Calculated properties

Calculations on the net deposition reaction MoOCl4 (g) + 1⁄2 CH3CH(CH3)OH (g) -> Mo (s) + 3⁄2 CO (g) + 4 HCl (g) with RPBE//rev-vdW-DF2 (remark: this method missed its lab check, putting depositions too far uphill) yield an electronic energy of reaction of 3.46 eV, a ΔG_rxn (200 °C, each gas at 1 bar) of 0.32 eV, a ΔG_rxn (300 °C, each gas at 1 bar) of -0.24 eV and a ΔG_rxn (400 °C, each gas at 1 bar) of -0.80 eV.

With optB88-vdW//rev-vdW-DF2, we obtain for the reaction Ru(CH2CHCHCH2)(PhEt)(g) → Ru(s) + PhEt(g) + CH2CHCHCH2(g) (PhEt: ethylbenzene) (remark: this method missed its lab check, putting depositions too far uphill) an electronic energy of reaction of -0.91 eV, a ΔG_rxn (200 °C, each gas at 1 bar) of -1.88 eV, a ΔG_rxn (300 °C, each gas at 1 bar) of -2.07 eV and a ΔG_rxn (400 °C, each gas at 1 bar) of -2.26 eV.

With r²SCAN+rVV10//rev-vdW-DF2, we obtain for the reaction Rh(acac)(cod)(g) + 53/2 N2O(g) → Rh(s) + 13 CO2(g) + 7 H2(g) + 53/2 N2(g) + 5/2 H2O(g) (acac: acetylacetonate, cod: 1,5-cyclooctadiene) (remark: this method missed its lab check, putting depositions too far uphill) an electronic energy of reaction of -61.72 eV, a ΔG_rxn (200 °C, each gas at 1 bar) of -78.97 eV, a ΔG_rxn (300 °C, each gas at 1 bar) of -82.03 eV and a ΔG_rxn (400 °C, each gas at 1 bar) of -85.16 eV.

With r²SCAN+rVV10//rev-vdW-DF2, we obtain for the reaction Ir(CH2CHCH2)3(g) + 3/2 chd(g) → Ir(s) + 3/2 C6H6(g) + 3 CH3CHCH2(g) (chd: 1,3-cyclohexadiene) (remark: this method missed its lab check, putting depositions too far uphill) an electronic energy of reaction of -2.51 eV, a ΔG_rxn (200 °C, each gas at 1 bar) of -4.31 eV, a ΔG_rxn (300 °C, each gas at 1 bar) of -4.66 eV and a ΔG_rxn (400 °C, each gas at 1 bar) of -5.01 eV.